First-principles data

[DFT (LDA)] Cs₂IrCl₄Br₂(100) [I4/mmm, no. 139], 11.1 Å thick layer (remark: doubtful: it includes the strain energy of another functional's geometry): surface energy = 0.21 J/m^2
[DFT-r2SCAN] Hf5Mn4Fe [P4/mmm], (101) surface, 12.2 Å film: surface energy = 1.82 J/m^2